Computed values

compound; space group; functional; result
SrCa₂Hf₂O₇; Cmc2₁; r2SCAN with spin-orbit coupling; "VBM spin splitting (r2SCAN) 10 meV; CBM spin splitting (r2SCAN) 65 meV; αR (CBM, r2SCAN) 0.42 eV Å; fraction of the CBM spin texture along a single axis (r2SCAN) 100 %; r2SCAN overall share of conduction-band-edge spins along a single axis 100 %"
BiZn(OH)Te₂·3H₂O; Cm; r2SCAN with spin-orbit coupling; "VBM spin splitting (r2SCAN) 152 meV; linear spin-splitting coefficient at the valence band maximum (r2SCAN) 0.58 eV Å; Rashba-like share of the spin pattern at the top of the valence band (r2SCAN meta-GGA) 63 %; uniaxial share of the spin texture around the valence band maximum, calculated with r2SCAN 96 %; r2SCAN overall share of valence-band-edge spins along a single axis 87 %"
LaBi₂Te₄I; P3m1; r2SCAN with spin-orbit coupling; "VBM spin splitting (r2SCAN) 130 meV; linear spin-splitting coefficient at the valence band maximum (r2SCAN) 1.76 eV Å; Rashba-like share of the spin pattern at the top of the valence band (r2SCAN meta-GGA) 100 %; uniaxial share of the spin texture around the valence band maximum, calculated with r2SCAN 50 %; r2SCAN overall share of valence-band-edge spins along a single axis 50 %"
Na8Pd4TeS7; Cm; r2SCAN with spin-orbit coupling; "VBM spin splitting (r2SCAN) 230 meV; linear spin-splitting coefficient at the valence band maximum (r2SCAN) 1.56 eV Å; Rashba-like share of the spin pattern at the top of the valence band (r2SCAN meta-GGA) 50 %; uniaxial share of the spin texture around the valence band maximum, calculated with r2SCAN 100 %; r2SCAN overall share of valence-band-edge spins along a single axis 100 %"
AuAlGeTe4; I-4; r2SCAN with spin-orbit coupling; "VBM spin splitting (r2SCAN) 14 meV; linear spin-splitting coefficient at the valence band maximum (r2SCAN) 0.64 eV Å; Rashba-like share of the spin pattern at the top of the valence band (r2SCAN meta-GGA) 0.00 %; CBM spin splitting (r2SCAN) 0.000 meV; coefficient of the k-linear term in the conduction-band-edge spin splitting calculated with r2SCAN 0.16 eV Å"
RuBi₂Sb₂I₂; Cm; r2SCAN with spin-orbit coupling; "VBM spin splitting (r2SCAN) 99 meV; CBM spin splitting (r2SCAN) 11 meV; coefficient of the k-linear term in the conduction-band-edge spin splitting calculated with r2SCAN 0.27 eV Å; Rashba-like share of the spin pattern at the bottom of the conduction band (r2SCAN meta-GGA) 96 %; fraction of the CBM spin texture along a single axis (r2SCAN) 70 %"